Simulation summary

Crystal  Case  Theory  Remark  Result
Sc substituting for Al at the coincidence interface of Al3Sc(111) with Si-terminated 3C-SiC(111)  one antisite atom per 1.16 nm², matched at 4:13 surface cells, rotated by 13.9°, SiC strained by 4.1% and 4.1%  r²SCAN  not checked against measurements; an idealized interface, with no sites tried inside the SiC; the conductor would break within itself first; includes a transfer of charge that parted faces wouldn't have  free-surface segregation energy from a substitutional site in bulk Al3Sc (negative if bound) (antisite atom on the SiC fracture surface) -1.08 eV
chlorine substituted for aluminum at the coincidence interface of Al3Sc(111) and oxygen-terminated alpha-quartz SiO2(0001)  one solute atom per 0.87 nm², matched at 3:4 surface cells, rotated by 30°, SiO2 strained by 1.7% and 1.7%  r²SCAN  not checked against measurements; an idealized interface, with no sites tried inside the SiO2; the partner has distorted; a lower structure may exist; a lower, rearranged form isn't counted; the conductor would break within itself first; the fracture surfaces are metastable; the bare oxygen-rich face may have a lower form  free-surface segregation energy from a substitutional site in bulk Al3Sc (negative if bound), solute on the Al3Sc fracture surface -4.19 eV
Cl occupying Sc sites at the coincidence-lattice interface of Al3Sc(111) against Ti-terminated TiN(111)  one solute atom per 0.87 nm², matched at 1:4 surface cells, rotated by 0°, TiN strained by -3.4% and -3.4%  r²SCAN  not checked against measurements; an idealized interface, with no sites tried inside the TiN; the conductor would break within itself first  free-surface segregation energy from a substitutional site in bulk Al3Sc (negative if bound), solute on the Al3Sc fracture surface -3.28 eV